ordered AgGa<sub>0.5</sub>Al<sub>0.5</sub>Te<sub>2</sub>(1 2 1) (I-4, No. 82)
functional: r2SCAN+rVV10
E<sub>surf</sub>: 0.52 J/m2